cleavage of the Ge–O bond in Ge(OH)$_{3}$-OH by aqueous HCl, associative alternative to the most favorable pathway found, 1 M etchant as a preformed complex, 3 added explicit waters by r2SCAN-D4/SMD//B3LYP-D4 (remark: this method missed its lab check) → overall free-energy barrier ΔG‡ (25 °C, largest climb from the reactants or any earlier minimum) 24.7 kJ/mol
F⁻-induced Si–N bond scission in Si(NH$_{2}$)$_{2}$F-NHSiH$_{3}$ (a cluster representing silicon nitride) in water, explicit solvation by 2 further H2O, 1 mol dm⁻³ etchant, by an associative mechanism by PBE0-D3(BJ)/SMD//B3LYP-D4 (remark: this method missed its lab check; ωB97M-V's Si-N barriers are far below those from measured etch rates) → Gibbs free energy barrier at 25 °C (largest rise from the reactants or any preceding minimum, including off-path minima) 74.7 kJ/mol, log10 of the reaction rate per bond in 1/s from the Eyring equation at 25 °C with 1 M etchant -0.3
oxidation of the Ge–Si bond in Ge(OSiH$_{3}$)(SiH$_{3}$)$_{2}$-SiH$_{3}$ (a cluster model of native-oxide-covered SiGe) by aqueous peracetic acid, explicit solvation by 3 further H2O, 1 mol/L etchant, a pathway other than the lowest identified, oxidation proceeding in one step by ωB97M-V/SMD//B3LYP-D4 (remark: this method missed its lab check; ωB97M-V's barriers for Ge and SiGe are far above those from measured etch rates) → overall free-energy barrier ΔG‡ (25 °C, largest climb from the reactants or any earlier minimum) 96.0 kJ/mol
aqueous reaction in which the HO$_{2}$⁻ anion oxidizes the germanium–silicon bond of the SiGe model cluster GeHF$_{2}$-SiH$_{3}$, 3 additional explicit water molecules, 1 M etchant, stepwise oxidation by ωB97M-V/SMD//B3LYP-D4 (remark: this method missed its lab check; ωB97M-V's barriers for Ge and SiGe are far above those from measured etch rates) → Gibbs free energy barrier at 25 °C (largest rise from the reactants or any preceding minimum, including off-path minima) 59.6 kJ/mol, log10 of the reaction rate per bond in 1/s from the Eyring equation at 25 °C with 1 M etchant 2.3, decimal logarithm of the second-order Eyring rate coefficient per bond in dm³ mol⁻¹ s⁻¹ at 25 °C and infinite dilution 9.2
Si-H oxidation of Si(OH)F$_{2}$-H by HO$_{2}$⁻(aq), 3 additional explicit water molecules, 1 M etchant, stepwise oxidation by LC-ωPBE-D3(BJ)/SMD//B3LYP-D4 (remark: this method missed its lab check) → Gibbs free energy barrier at 25 °C (largest rise from the reactants or any preceding minimum, including off-path minima) 102.8 kJ/mol, log10 of the reaction rate per bond in 1/s from the Eyring equation at 25 °C with 1 M etchant -5.2
Si-N cleavage reaction in the SiN_x wet etch by aqueous HCl (model cluster Si(NH$_{2}$)$_{3}$-NH$_{2}$), 3 additional explicit water molecules, 1 M preassociated etchant, direct pathway without adduct formation by DLPNO-CCSD(T)/CBS//B3LYP-D4 plus ωB97M-V/SMD solvation (remark: this method missed its lab check; a lower path may exist; ωB97M-V's Si-N barriers are far below those from measured etch rates) → overall free-energy barrier ΔG‡ (25 °C, largest climb from the reactants or any earlier minimum) 48.7 kJ/mol, common logarithm of the transition-state theory (TST) rate per bond per second with 1 molar pre-associated etchant at 25 °C 4.3
aqueous-phase B–O hydrolysis of the borosilicate glass model B(OH)$_{2}$–OSi(OH)$_{3}$ with H$_{3}$O⁺ as the acid, 1 further explicit water, etchant at 1 mol/L, associative path by r2SCAN-D4/SMD//B3LYP-D4 (remark: this method missed its lab check; with so few waters the separated reactants lie too high, so the etchant seems too reactive) → overall free-energy barrier ΔG‡ (25 °C, largest climb from the reactants or any earlier minimum) 72.3 kJ/mol, log10 of the reaction rate per bond in 1/s from the Eyring equation at 25 °C with 1 M etchant 0.1
silicon nitride Si-N scission by HF$_{2}$⁻ with NH$_{4}$⁺ (aqueous, cluster model Si(OH)$_{3}$-NHSiH$_{3}$), microsolvated by 3 additional H2O, c(preassociated etchant) = 1 mol/L, associative path by PBE0-D3(BJ)/SMD//B3LYP-D4 (remark: this method missed its lab check; ωB97M-V's Si-N barriers are far below those from measured etch rates) → overall free-energy barrier ΔG‡ (25 °C, largest climb from the reactants or any earlier minimum) 52.5 kJ/mol, common logarithm of the transition-state theory (TST) rate per bond per second with 1 molar pre-associated etchant at 25 °C 3.6
Si–N bond-breaking reaction between HF$_{2}$⁻ and a cluster mimicking silicon nitride (Si(NHSiH$_{3}$)$_{2}$(NH$_{2}$)-NHSiH$_{3}$) under aqueous conditions, explicit solvation by 3 further H2O, 1 mol dm⁻³ etchant, by an associative mechanism by r2SCAN-D4/SMD//B3LYP-D4 (remark: this method missed its lab check; probably overstates the barrier, as another protonated group would leave first; ωB97M-V's Si-N barriers are far below those from measured etch rates) → overall free-energy barrier ΔG‡ (25 °C, largest climb from the reactants or any earlier minimum) 70.1 kJ/mol, log10 of the reaction rate per bond in 1/s from the Eyring equation at 25 °C with 1 M etchant 0.5
the aqueous cleavage of the In-P bond of In(OH)2(H2O)-PH2 (a cluster model of InP) by H2SO4, 3 further explicit waters, etchant at 1 mol/L, its parts already together, an alternative to the lowest path found, a path on which the metal first binds the new group by LC-ωPBE-D3(BJ)/SMD//B3LYP-D4 (remark: this method missed its lab check; the metal has fewer neighbors than in many solids, so may react far more easily than its film; the metal may hold too few waters; ωB97M-V's barriers on metals are below measured ones) → overall free-energy barrier ΔG‡ (25 °C, largest climb from the reactants or any earlier minimum) 74.3 kJ/mol
aqueous cleavage of the Si-O bond of Si(OPO(OH)2)(OSiH3)2-OSiH3 (a cluster model of SiO2) by acid hydrolysis with H3O⁺, explicit solvation by 3 further H2O, 1 mol dm⁻³ etchant, by an associative mechanism by PBE0-D3(BJ)/SMD//B3LYP-D4 (remark: this method missed its lab check; probably too high, as the hydronium must stay beside the bond) → overall free-energy barrier ΔG‡ (25 °C, largest climb from the reactants or any earlier minimum) 68.1 kJ/mol, log10 of the reaction rate per bond in 1/s from the Eyring equation at 25 °C with 1 M etchant 0.9
the aqueous oxidation of the Si-Si bond of SiH2-SiH2 in the ring SiH2(SiH2)5 (a cluster model of amorphous silicon) by HO2⁻, 3 further explicit waters, etchant at 1 mol/L, an alternative to the lowest path found, multistep oxidation by LC-ωPBE-D3(BJ)/SMD//B3LYP-D4 (remark: this method missed its lab check) → overall free-energy barrier ΔG‡ (25 °C, largest climb from the reactants or any earlier minimum) 85.1 kJ/mol